Calculated properties

With PBEsol, we obtain for tetragonal InGa₅Al₂N₈ (I4̄m2, #119) (+1% biaxial strain in the (001) plane, other dimensions held) a hole eff. mass (directional harmonic avg.) of 0.408 m_0, a strain energy of 2.709 meV atom⁻¹ and an average in-plane stress (tensile positive) of 3.854 GPa.
Calculations on GeSi4C5 (R3m) (on the lattice of SnSi4C5) with GFN1-xTB (tight binding) yield a hole eff. mass (directional harmonic avg.) of 0.869 m_0.